DFT (PBEsol) run on trigonal WTiHfN₃ (space group #156) finished: N(E) within ~0.2 eV of EF = 0.478 states/eV per atom
DFT (PBEsol) run on MoMn (space group Cmmm), -1% uniaxial strain along [100] finished: N(E) within ~0.2 eV of EF = 1.016 states/eV per atom, average band velocity magnitude at EF = 4.201 10⁵ m/s, spin polarisation near the Fermi level = 39.40 %, largest local spin magnetic moment μ_spin = 1.507 μB, strain-induced change in total energy = 0.811 meV/atom, σ_uniaxial (tensile > 0) = -1.912 GPa
LDA (VWN) run on cubic InAgAuPd (space group #216), -0.75% biaxial strain in the (111) plane finished: N(E) within ~0.2 eV of EF = 0.312 states/eV per atom, average band velocity magnitude at EF = 11.76 10⁵ m/s
DFT (PBE) run on WMoN2 (space group Pmc21), +3% biaxial strain in the (100) plane, other dimensions held finished: N(E) within ~0.2 eV of EF = 0.414 states/eV per atom
DFT-LDA run on monoclinic selenium (space group #12), at 1.5 GPa (remark: doubtful) finished: N(E) within ~0.2 eV of EF = 0.234 states/eV per atom
r2SCAN meta-GGA run on Cd4SeSTe2 (space group P4/mmm) (remark: doubtful) finished: N(E) within ~0.2 eV of EF = 0.170 states/eV per atom
LDA (VWN) run on hexagonal ReVS₂Te₂ (space group #187), +1.5% biaxial strain in the (0001) plane finished: N(E) within ~0.2 eV of EF = 0.550 states/eV per atom
r2SCAN meta-GGA run on hcp Mg (space group P63/mmc) finished: N(E) within ~0.2 eV of EF = 0.386 states/eV per atom, melting temperature = 1055 K; vs measured: melting point = 650 °C (hcp)
DFT (PBEsol) run on C15 Pd₂Ca, at 8 GPa finished: N(E) within ~0.2 eV of EF = 0.564 states/eV per atom
r2SCAN meta-GGA run on Sr2NbSnO6 (space group P4/mmm) finished: N(E) within ~0.2 eV of EF = 0.333 states/eV per atom
r²SCAN+rVV10 run on orthorhombic nickel monosilicide (space group #59), +3.6% biaxial strain in the (001) plane finished: N(E) within ~0.2 eV of EF = 0.280 states/eV per atom, average band velocity magnitude at EF = 5.774 10⁵ m/s
DFT (PBEsol) run on fluorite-type tin dioxide (space group #225) finished: N(E) within ~0.2 eV of EF = 0.010 states/eV per atom
DFT (PBE) run on Ti2VTa2C5 (space group R-3m), +3% biaxial strain in the (0001) plane, other dimensions held finished: N(E) within ~0.2 eV of EF = 0.391 states/eV per atom, strain-induced change in total energy = 37.64 meV/atom, average in-plane stress (tensile positive) = 18.21 GPa
DFT (PBE) run on cubic iridium monosilicide (space group #221), on the lattice of CoSi finished: N(E) within ~0.2 eV of EF = 0.961 states/eV per atom
r2SCAN meta-GGA run on CuC6 (space group P6/mmm) finished: N(E) within ~0.2 eV of EF = 0.265 states/eV per atom
SCAN run on tetragonal GaPbLi₂ (space group #123), on the lattice of Li2PbSn (remark: doubtful: the k-mesh, or the interpolation on it, may be too coarse) finished: N(E) within ~0.2 eV of EF = 0.293 states/eV per atom, average band velocity magnitude at EF = 9.758 10⁵ m/s
DFT (PBEsol) run on monoclinic V₃Ta₂CN₄ (space group #8), on the lattice of Ta2Nb3CN4 finished: N(E) within ~0.2 eV of EF = 0.519 states/eV per atom
r2SCAN meta-GGA run on monoclinic Bi₂CuAgNi₄ (space group #6), on the lattice of Ni4AgCuSn2 finished: N(E) within ~0.2 eV of EF = 0.626 states/eV per atom
revTPSS run on tetragonal Ru₂GeSi (space group #123), +1% biaxial strain in the (110) plane finished: N(E) within ~0.2 eV of EF = 0.168 states/eV per atom
DFT (PBEsol) run on orthorhombic Nb₃TaAs₂P₂ (space group #25) (remark: doubtful) finished: N(E) within ~0.2 eV of EF = 0.107 states/eV per atom
r2SCAN meta-GGA run on ZrNiSi4 (space group R-3m), on the lattice of TiNiSi4 finished: N(E) within ~0.2 eV of EF = 0.223 states/eV per atom
DFT-LDA run on orthorhombic NbTiO₄ (space group #65), +2.25% shear strain between [001] and [010] finished: N(E) within ~0.2 eV of EF = 0.561 states/eV per atom
DFT (PBEsol) run on cubic AlGaW₆ (space group #200) finished: N(E) within ~0.2 eV of EF = 0.399 states/eV per atom
DFT (PBE) run on FeCoB2 (space group Pmc21) finished: N(E) within ~0.2 eV of EF = 0.549 states/eV per atom, spin polarisation near the Fermi level = -60.79 %, largest local spin magnetic moment μ_spin = 1.133 μB
DFT (PBEsol) run on monoclinic CrWB₈ (space group #12) finished: N(E) within ~0.2 eV of EF = 0.115 states/eV per atom
DFT (PBEsol) run on cubic Cd₃Ta (space group #221), -1% biaxial strain in the (001) plane finished: N(E) within ~0.2 eV of EF = 0.348 states/eV per atom, average band velocity magnitude at EF = 5.492 10⁵ m/s, strain-induced change in total energy = 2.290 meV/atom, average in-plane stress (tensile positive) = -1.876 GPa
optB88-vdW run on CrCoS₂I₂, freestanding sheet finished: N(E) within ~0.2 eV of EF = 0.313 states/eV per atom, spin polarisation near the Fermi level = 30.00 %, largest local spin magnetic moment μ_spin = 2.958 μB
MS2 run on Mg3ZnSe4 (space group Pm-3m) (remark: doubtful) finished: N(E) within ~0.2 eV of EF = 0.036 states/eV per atom
revTPSS run on trigonal FeLi₂O₂ (space group #164) finished: N(E) within ~0.2 eV of EF = 0.286 states/eV per atom, spin polarisation near the Fermi level = -100 %, largest local spin magnetic moment μ_spin = 3.550 μB
LDA+SOC run on orthorhombic SnGe (space group #25), -3% uniaxial strain along [010], other dimensions held (remark: doubtful) finished: N(E) within ~0.2 eV of EF = 0.102 states/eV per atom
LAK run on hexagonal Sn₂GaN (space group #194) (remark: doubtful: the k-mesh, or the interpolation on it, may be too coarse) finished: N(E) within ~0.2 eV of EF = 0.349 states/eV per atom
revTPSS run on tetragonal PtMnAs (space group #131), on the lattice of MnPtSb finished: N(E) within ~0.2 eV of EF = 0.432 states/eV per atom, spin polarisation near the Fermi level = -10.14 %, largest local spin magnetic moment μ_spin = 4.231 μB